Calculated properties

Compound  Space group  System  Functional  Remark  Result
cassiterite (SnO2)  -  N replacing O, charge -1, no free-carrier scattering, 1e20 defects/cm³, 300 K, relaxation-time approximation  PBEsol (partly with r²SCAN force constants) + T-matrix and Boltzmann transport  the same calculation in r2SCAN missed its lab check on dopants that give free carriers; the defect's scattering is probably a little low  frequency at which the cumulative κL reaches 50% of its total 2.9 THz; phonon mean free path (MFP) at which cumulative κ reaches 50% of the total 66 nm
amorphous TiO2 with 4.1 OH/nm²  -  reaction O-H* + Ru(EtCp)2 → O-Ru(EtCp)* + EtCpH (Ru(EtCp)2 = bis(ethylcyclopentadienyl)ruthenium) at a full inhibitor layer of acetic acid (bound by AcOH + OH* → C2H3O2* + H2O; 4.1 per nm²), less one molecule per cell,, 1.46 nm² cell  r²SCAN+rVV10  not checked against measurements; one patch of a glass that a learned potential made  reaction energy from the separated reactants to the adsorbed products -0.28 eV
Mo((CH3)3CN)(N(CH3)2)2 adsorbed on Mo(111)  -  -  rev-vdW-DF2  -  net Bader charge of the adsorbate -0.80 e; ΔΦ upon adsorption (1 adsorbate per 1.55 nm²) -0.58 eV; maximum harmonic vibrational wavenumber of the adsorbate 3054 cm⁻¹
GeSi3  P-4m2  Ru interstitial defect, an ordered alloy, in the growth that favours it most, with chemical potentials relative to the elements of -1.7 eV for Ru  r²SCAN with HSE06 band edges  a lower state may be missing; not converged with the cell's size; not checked against measurements  formation energy in the -1 charge state with the Fermi level at the valence band maximum 4.45 eV
bare copper(111)  -  reaction Ru(dmbd)(CO)3 → Ru(dmbd)(CO)2* + CO* (Ru(dmbd)(CO)3 = tricarbonyl(2,3-dimethylbutadiene)ruthenium) at a full inhibitor layer of acetylacetone (enol) (bound by Hacac → C5H7O2* + ½ H2; 2.7 per nm²), less one molecule per cell,, 1.48 nm² cell  optB88-vdW//r²SCAN+rVV10  not checked against measurements; from a constrained structure, not a true saddle; the inhibitors move aside, over an unknown barrier  TS energy relative to separated reactants -0.57 eV; activation energy from the adsorbed state 0.58 eV
β-Ga2O3 film (C2/m phase, (-201) orientation, free-standing, 6 cation layers)  -  indexed on a 12.2 × 3.0 × 5.8 Å cell, 2×1 cell, with 2 NH3 taken up on each face per 45 Å² cell  r²SCAN+rVV10  not checked against measurements; sensitive to the arrangement of H; the k-mesh can miss a band edge  electron affinity E_vac − EC (bulk EC, avg. of both faces) 1.67 eV
clean TiN(100)  -  O atom (in C5H2F5O2; bonded to H and C, and to Ti of the surface; donating an H bond to O) of reacted hexafluoroacetylacetone (enol) (split into C5H2F5O2 (on Ti) and F (on Ti)), coverage 0.86 per nm²  r²SCAN on r²SCAN+rVV10 geometries  other products may be lower  initial-state Bader charge of O (no core hole) -1.27 e; net Bader charge of the core-ionized oxygen atom, core-hole charge included -0.79 e; increase in the adsorbate's Bader electron population with the core hole (an overestimate of the charge transfer) 0.45
reaction Ru(C2H5)Cp(CO)* → Ru(C2H5)(CO)* + (Cp)* on Ru(10-11)  -  -  optB88-vdW//rev-vdW-DF2  this method puts whole depositions too far uphill; a bond is so stretched that an adsorbate may be little more than its pieces  ΔE of reaction with adsorbates at infinite separation -0.30 eV
gas-phase addition reaction of WO2Cl2 with NH3 giving W(NH2O)(OH)Cl2  -  -  ωB97M-V//ωB97X-D3(BJ)  not checked against measurements; DFT didn't confirm the whole path; part of the path wasn't followed, so the barrier may be higher; strong spin-orbit coupling is left out  enthalpy of the singlet transition state for step 2 of 2 relative to the separated reactants at 298 K 363.1 kJ mol⁻¹
interstitial H in amorphous InGaZnO4  -  charge -1, with H bonded to In at 1.79 Å, Zn at 1.99 Å, and 2.77 Å from the nearest O  r²SCAN  a learned potential made the glass; this method's wavenumbers just missed their lab check  harmonic ν_max of H 1507 cm⁻¹; Bader net charge on hydrogen -0.40 e
(001)-oriented SnF4 surface  -  ligand transfer F* + SiCl2(CH3)2 → Cl* + SiFCl(CH3)2, which hands Cl to a top Sn atom (originally bonded to 6 F), 1.65 nm² cell  RPBE//r²SCAN+rVV10  not checked against measurements  E_ads of the reactant prior to reaction (more negative = stronger binding) 0.27 eV; net reaction energy including product desorption, relative to the separated reactants -0.62 eV; energy of reaction from the isolated reactants to the adsorbed products, without desorption -0.37 eV; reaction energy of the product desorption step -0.25 eV
clean (111) surface of rhodium  -  P atom (bonded to 3 H, and to Rh of the surface) of intact adsorbed PH3, coverage 1.01 per nm²  r²SCAN on r²SCAN+rVV10 geometries  at best metastable, as a reacted form is lower  initial-state Bader charge of P (no core hole) 1.69 e; net Bader charge of the core-ionized phosphorus atom, core-hole charge included 0.34 e; increase in the adsorbate's Bader electron population with the core hole (an overestimate of the charge transfer) 0.79
the reaction HMe-amd* → Me-amd* + H* on Al/Sc-terminated Al3Sc(111)  -  HMe-amd: N,N'-dimethylacetamidine, Me-amd: N,N'-dimethylacetamidinate  harmonic transition-state theory on RPBE//rev-vdW-DF2  -  log10 of the rate constant of the forward reaction in s⁻¹ at 200 °C 10.8; log10 of the rate constant of the forward reaction in s⁻¹ at 300 °C 11.5; log10 of the rate constant of the forward reaction in s⁻¹ at 400 °C 11.9; log10(k_rev/s⁻¹) at 300 °C, per site at unit coverages 6.5; log10 γ at 300 °C, γ = reaction probability per gas-surface collision -6.5
low quartz (SiO2)  -  O interstitial, charge +1, spin 1/2, about C1 symmetry, nucleus: O with 2 Si at 1.58 to 1.64 Å, 3.59 Å from the atom with the most spin  r²SCAN on HSE06 geometries  in a test radical the isotropic part was over 25% off the all-electron value  isotropic hyperfine interaction with the oxygen-17 nucleus -2.34 MHz; anisotropic part b of the ¹⁷O hyperfine interaction (A∥ = a_iso + 2b) -5.87 MHz
Ga3≡N• dangling bond near the Si3N4/polar GaN interfaces  -  0.9 Å into the GaN from interface 2, the N face, (000-1), of GaN against Si3N4, total charge 0, reaction: N-H + H′2 → N-H′ + HH′  HSE  one path at one site in one model; more than one step, with one saddle converged; not checked against measurements  forward activation energy 2.15 eV; energy of the transition state relative to the final state 1.47 eV
organosilicate glass (SiCOH) with CH3/Si = 1/3 (Si30C10O55H30 model)  -  one NH3 molecule  transition-state theory on r²SCAN on r²SCAN+rVV10 geometries  not checked against measurements; the glass is a bond-switching model; uncertain by an order of magnitude or more; a real film may be far more permeable; in some cells what the saddle joins is unconfirmed, or a lower path may be missing, or the top is approximate, as no saddle converged  base-10 logarithm of the dilute-gas permeability P in mol/(m s Pa) at 200 °C, median across 5 cells -20.4; base-10 logarithm of the dilute-gas permeability P in mol/(m s Pa) at 400 °C, median across 5 cells -18.6